Simulation summary

When V10Pb3Si3 [P-62m] is calculated with SevenNet-0 (machine-learned potential), the lowest optical phonon frequency at Γ (imaginary shown as negative) is -71.19 1/cm.

We ran PET-OMat-S+D3(BJ) (machine-learned potential) on rhombohedral BiSbSe<sub>2</sub>Te [R3m, No. 160] and found that its lowest optical phonon frequency at Γ (imaginary shown as negative) is 48.68 1/cm.